Computed values

silanol-terminated SiO2 (α-cristobalite, (101) face) with 4.9 single ≡Si–OH sites per nm², N atom (in C4H12N2Sn; bonded to 2 C and Sn; accepting an H bond from O) of the adsorbed product of the step O-Sn(NMe2)3* + H → O-Sn(NMe2)2* + HNMe2 (earlier: Sn(NMe2)4 binds at O-H and loses NMe2 as HNMe2), 0.61 nm⁻² coverage by r2SCAN ΔSCF on r2SCAN+rVV10 geometries (remark: not checked against measurements; the product may have lower forms) -> N 1s binding energy shift with respect to N bound to 2 C and one Sn in gas-phase TDMASn 0.38 eV, initial-state contribution to ΔEB(N 1s), referenced to the N site with one Sn and 2 C neighbors in Sn[N(CH3)2]4(g) 1.35 eV, final-state (screening) part of the N 1s shift (relative to N bonded to 2 C and Sn in gaseous Sn(NMe2)4) -0.97 eV